Simulation summary

zinc-blende Si0.5Ge0.5; Tersoff (force field); alloy formation energy referenced to the Fd-3m phases of silicon and germanium 8.959 meV atom⁻¹